DFT results

HISS+SOC predicts that a (110) slab of intermetallic RuRhZnSn (space group F$\bar{4}$3m, cubic) (6.5 Å thin film) has a theoretical electronic band gap of 0.00 eV.

HSE06 gives a (110) slab of tantalum manganese germanide (TaMn$_2$Ge) (space group Fm$\bar{3}$m, cubic) (10.4 Å thin film) a theoretical electronic band gap of 0.00 eV.

TPSS predicts that an atomically thin sheet of Sn$_3$Te$_2$S$_4$ has a theoretical electronic band gap of 0.87 eV.

PBEsol+SOC gives intermetallic Ba$_4$Au$_3$ (space group R$\bar{3}$m, rhombohedral) a theoretical electronic band gap of 0.00 eV.

HISS predicts that a (100) slab of intermetallic Pd$_4$AuIn (space group C2/m, monoclinic) (4.2 Å thin film) has a theoretical electronic band gap of 0.00 eV.

HISS gives a (001) slab of hafnium cobalt germanide (HfCoGe) (space group Pnma, orthorhombic) (3.6 Å thin film) a theoretical electronic band gap of 0.00 eV.

HSE03 predicts that the (11-20) surface of Ag6TeO6 (space group R-3) (10.3 Å film) has a theoretical electronic band gap of 1.13 eV.

r2SCAN predicts that intermetallic La$_2$Cu$_6$Al (space group P$\bar{3}$m1, trigonal) has a theoretical electronic band gap of 0.00 eV.

HSE06 predicts that a (010) slab of SnSi$_3$CGe$_3$ (space group Amm2, orthorhombic) (8.2 Å thin film) has a theoretical electronic band gap of 0.00 eV.

r2SCAN gives a (010) slab of intermetallic BaPtBi$_3$ (space group Pmn2$_1$, orthorhombic) (19.6 Å thin film) a theoretical electronic band gap of 0.00 eV.

rev-vdW-DF2 gives Hf3PTe3 (space group P21/m) a theoretical electronic band gap of 0.00 eV.

WC gives the (110) surface of CaIn3Bi2 (space group C2/c) (11.2 Å film) a theoretical electronic band gap of 0.00 eV.

HSE06 gives a (001) film of GeO2 (about 10 Å thick) a theoretical electronic band gap of 3.80 eV.

HSE06 gives intermetallic Gd$_3$Pd$_3$CdSn$_2$ (space group Amm2, orthorhombic) a theoretical electronic band gap of 0.00 eV.

HISS+SOC predicts that a film, in (100) orientation, of indium bismuth sulfide (InBiS$_2$) (thickness: approx. 12 Å, indexing: ordered cell, substitution: O for outermost S) has a theoretical electronic band gap of 0.00 eV.

WC gives a (110) slab of ordered LaP$_{0.5}$As$_{0.5}$ (space group P4/mmm, tetragonal) (6.0 Å thin film) a theoretical electronic band gap of 0.00 eV.